Computed values

Task: estimate the r²SCAN result for Sb at the Fe position (Sb_{Fe}) in L12 PtFe₃ [Pm3̄m] (substitution level 1/24) (remark: doubtful: the cells may differ in a second way, such as a distortion that only some of them made, so their differences needn't come from the stated change).
Answer: substitution energy 0.29 eV